* single Bi vacancy in a freestanding BiOCl monolayer: dielectric-dependent range-separated hybrid r2SCAN (remark: a further charge may be stable) highest stable charge state 0.00 e, lowest stable charge state -2 e
* ZnGaInO4 (No. 10), V_Ga defect, Ga and Zn ordered in rows, charge -2, spin 1/2, about Cs symmetry, nucleus: O with 2 Ga at 1.91 Å and 1 Zn at 1.99 Å, 2.59 Å from the atom with the most spin, mean of 2 alike: HSE06 (remark: this charge is never the stable one; a lower, rearranged state exists; the state is in doubt) smallest-magnitude principal value of the ¹⁷O hyperfine tensor -0.06 MHz, principal component of A(¹⁷O) with the second-largest magnitude -0.39 MHz, ¹⁷O principal hyperfine coupling constant (largest in magnitude) -21.1 MHz, core correction A1c to the ¹⁷O Fermi-contact hyperfine coupling 5.37 MHz
* In-Ga-Zn oxide (amorphous, 3:2:1 metal atomic ratio), O atom (bonded to 2 In, 1 Ga and 1 Zn at 1.97 to 2.20 Å), sample 2, generated by quenching, no defect introduced: r2SCAN with semicore states (remark: such values missed their lab check; a learned potential made the glass; the sign means little, as η is near 1) ¹⁷O quadrupolar coupling constant C_Q 1.70 MHz
* tetragonal Hf0.5Zr0.5O2 in P42/nmc with non-compensating O vacancies at 1.56% of the O sites, epitaxially strained to the (001) plane of the polar phase at -2% biaxial strain, in its own lowest-energy orientation, single Hf16Zr16O63 SQS: r2SCAN+rVV10 average dynamical charge of Hf, Born (transverse) 5.36 e, average dynamical charge of Zr, Born (transverse) 5.28 e, average dynamical charge of O, Born (transverse) -2.70 e
* amorphous Si3N4 with 4.3 NH2 and 4.3 NH per nm², tris(cyclopentadienyl)lanthanum adsorbed, 1.16 nm² cell: transition-state theory on rev-vdW-DF2//r2SCAN+rVV10 (remark: not checked against measurements; one patch of a glass that a learned potential made; the slab has a lower form) Arrhenius E_des for intact molecular desorption at 250 °C 1.30 eV, log10 k_des (k_des in s⁻¹) for desorption of the intact molecule at 150 °C 3.3, log10 k_des (k_des in s⁻¹) for desorption of the intact molecule at 250 °C 6.3, log10 k_des (k_des in s⁻¹) for desorption of the intact molecule at 350 °C 8.3, log10 k_des (k_des in s⁻¹) for desorption of the intact molecule at 450 °C 9.7
* zincblende SiGe, V_Si-V_Ge, an ordered alloy, charge -3, spin 1/2, about C1 symmetry, nucleus: Ge with 3 Si at 2.42 to 2.44 Å, with the most spin: HSE06 (remark: sensitive to the k-mesh) local spin population from Voronoi analysis 0.285 electrons, integrated s spin density inside the atomic PAW sphere 0.060 electrons, Np↑ − Np↓ in the atom's PAW sphere 0.120 electrons, Nd↑ − Nd↓ in the atom's PAW sphere -0.001 electrons
* gas-phase dissociative ionization e⁻ + PHMe2 → PHMe + CH3⁺ + 2 e⁻: r2SCAN-D4//ωB97X-D3(BJ) (remark: not checked against measurements) reaction threshold energy from thermochemistry at 0 K 12.94 eV
* loss of one H atom from adsorbed AlH(CH3)Cl to the Al/Rh-terminated RhAl(110) surface, leaving Al(CH3)Cl* and H*: optB88-vdW//rev-vdW-DF2 (remark: this method puts whole depositions too far uphill) reaction energy E_rxn, non-interacting separate adsorbates 0.04 eV
* BN (F-43m), vacancy of N, charge 0, spin 1/2, about D2d symmetry: r2SCAN on HSE06 geometries total spin population on the B atoms 0.87 electrons, total spin population on the N atoms 0.13 electrons
* gaseous P(tBu)⁻, doublet, anion of: (tert-butyl)phosphorus: ωB97X-D3(BJ) ZPE correction 3.274 eV
* In-Ga-Zn oxide (amorphous, 2:1:1 metal atomic ratio), O atom (bonded to 2 In, 1 Ga and 1 Zn; 2.80 Å from the defect) at an O vacancy holding one H (charge +1; as H on metal; the missing O was bonded to 2 In, 1 Ga and 1 Zn; nearest metals In at 2.1 Å, Zn at 2.2 Å, In at 2.2 Å, Ga at 2.5 Å and Zn at 3.0 Å): r2SCAN (remark: not checked against measurements; a learned potential made the glass; without the cell's charged background, about 0.2 eV higher per unit of positive charge; with the core hole its sign may differ) initial-state ΔBE(O 1s) vs. the O mean in the defect-free film -0.11 eV, initial-state contribution to the O 1s binding energy shift, referenced to the same atom with no defect present 0.06 eV
* Sn-for-Mo substitution at the (112)[1-10] symmetric tilt grain boundary in MoSi2 with the C11b structure, substituted for Mo where the boundary is most open, one solute atom per 0.82 nm² of grain boundary: r2SCAN (remark: not checked against measurements) solute binding energy relative to a substitutional site in bulk MoSi2, negative if bound -2.94 eV
* bare CoSi2(111), ending in a Si-Co-Si trilayer, surface Co atom (bonded to H and 7 Si; 0.5 Å below the adsorbate-free surface's top heavy atom) beside reacted HI (split into I (on Co and Si) and H (on Co)), coverage 0.91 per nm²: r2SCAN ΔSCF on r2SCAN+rVV10 geometries (remark: its lab check passed, but had no case like this; its calibration, in a metal, may not carry over; other products may be lower) Co 2p3/2 core-level binding energy (CLBE, Fermi-level reference, aligned to one measured peak) 778.51 eV
* Si(100)-(2×1):H with one H per dimer atom versus amorphous SiO2 with 4.1 OH nm⁻², initial uptake of HfCl4 after the inhibitor acetic acid (100 Pa; a full layer wherever it stays), 10 Pa precursor partial pressure: transition-state theory on optB88-vdW//r2SCAN+rVV10 (no better than guessing on published processes) (remark: r2SCAN+rVV10 missed its lab check on sticking probabilities; first steps on ideal surfaces, not a film's selectivity; one patch of a glass that a learned potential made; the limits are for a further step that takes 1 s or no time; the slab has a lower form; this approach missed its lab check on selectivity; uptake on SiO2 may be too low) decadic logarithm of the rate of uptake on H-terminated Si normalised to that on SiO2 (lower bound, 150 °C) -18.9, log₁₀ of the H-terminated Si to SiO2 uptake-rate ratio at 150 °C (upper limit) -10.0
* CH3CH2CH2CH3 on the (110) surface of molybdenum: r2SCAN+rVV10//rev-vdW-DF2 (remark: the same calculation in rev-vdW-DF2 missed its lab check on binding energies) free energy of adsorption with harmonic vibrational contributions at 200 °C and 10 Pa 0.51 eV, free energy of adsorption with harmonic vibrational contributions at 300 °C and 10 Pa 0.74 eV, free energy of adsorption with harmonic vibrational contributions at 400 °C and 10 Pa 0.96 eV
* chlorine substituting for oxygen in amorphous indium gallium zinc oxide (In:Ga:Zn = 1:3:6), O site with d(O–Ga) = 1.84 Å and d(O–Zn) = 1.99, 2.01, 2.07 Å in the defect-free cell: HISS (remark: a learned potential made the glass; not checked against measurements; one site in one model) transition level (+1/-1) below Ec -0.36 eV